Simulation summary

Formula	Symmetry	Case	Method	Remark	Result
GaBO2S	Ima2	applied [010]–[001] shear of +2.4%	DFT (r2SCAN)	doubtful	hole mass (harmonic mean over directions) 3.066 m_e
CdZnMo2O8	P2	-	DFT (PBE)	-	mean electron effective mass 1.50 electron masses
ThCr2Si2-type SrPd2Sb2	I4/mmm	biaxially strained by +0.75% in the (001) plane	PET-MAD-S 1.6 (machine-learned potential)	-	volume 23.9 Å³ per atom
GeSi3O8	C2/m	at 2 GPa	HSE06@PBE	-	theoretical band gap 6.02 eV